DFT results

* Cd7 Cu1 Ga1 Mg23 O32 [Cm]: r2SCANh calculated SOC-corrected band gap 0.91 eV, ρ 4.10 g/cc, decomposition energy (negative if stable) 125 meV atom⁻¹